Task: estimate the r2SCAN+rVV10 result for CdCl2·H2O [C2/m].
Answer: V/N 16.7 Å3/atom

Task: estimate the r2SCAN meta-GGA result for the (001) surface of LaSc3O5 [Cmcm].
Answer: γ_surf 1.14 J m-2

Task: estimate the r2SCAN+rVV10 result for Pt9As8 [Fm-3m].
Answer: V/N 19.5 Å3/atom

Task: estimate the r2SCAN+U result for AgV2O6 [P-1].
Answer: density ρ 4.87 g/cm^3

Q: What does r2SCAN+rVV10 give for Li2GeSe2S [Cmc21]?
A: The incompressibility is 34 GPa.

Task: estimate the r2SCAN+rVV10 result for the (261) GdCe2Rb5S8 surface [C2/m].
Answer: ionization potential (IP) 4.19 eV

Task: estimate the r2SCAN meta-GGA result for In2PdSr [Cmcm].
Answer: magnetic moment 0.00 μB/atom

Q: What does HSE06 (on a learned potential's structures, which DFT didn't relax again where its forces were small, with any size correction from that potential's own relaxations, and in HSE06's lattice) give for Ga3Al5O12 [C2/m] (ion: Cu, by: interstitial, directions: 1)?
A: The HSE06-calculated migration energy Em of Cu_i along the easiest route is 4.42 eV.

Q: What does r2SCAN meta-GGA give for W3Ta [Immm]?
A: The density ρ is 18.62 g/cm^3, the energy relative to the most stable decomposition products is 5 meV per atom, the cohesive energy Ec is 8.06 eV/atom and the density of states at the Fermi energy is 0.34 per eV per atom.

Task: estimate the HSE06 hybrid DFT result for LaLi3Sb2 [P-3m1].
Answer: computed Eg (direct) 1.15 eV and computed band gap including spin-orbit coupling 0.26 eV

Q: What does r2SCAN meta-GGA give for Re3B4 [Cmcm]?
A: The magnetic moment is 0.00 μB/atom.

Task: estimate the r2SCAN+rVV10 result for Cs2Pd4Al3Ge2 [P-3m1].
Answer: E_f -0.59 eV/atom